Calculated properties

| Formula | Symmetry | Method | Result |
|---|---|---|---|
| P$_{2}$Ru$_{2}$Sc | I4/mmm, No. 139 | r2SCAN | modulus of elasticity in shear 102 GPa; elastic modulus (E) 261 GPa; Poisson coefficient 0.28; density ρ 6.99 g/cm3; B 198 GPa; elastic anisotropy index Aᵁ 0.38 |
| V6IrSi | Pm-3 | r2SCAN | elastic constant C$_{11}$ 405 GPa; elastic constant C$_{12}$ 142 GPa; elastic constant C$_{44}$ 102 GPa |
| CaY4S6 | Cmcm | r2SCAN | imaginary part of the interband dielectric function at 0.5 eV 5.5; imaginary part of the interband dielectric function at 0.75 eV 4.0; imaginary part of the interband dielectric function at 1 eV 5.3; imaginary part of the interband dielectric function at 1.25 eV 5.4; imaginary part of the interband dielectric function at 1.5 eV 3.6; imaginary part of the interband dielectric function at 2 eV 3.4 |
| AlAuPd$_{4}$ | Cmmm, No. 65 | r2SCAN | calculated band gap in the presence of spin-orbit coupling 0.00 eV |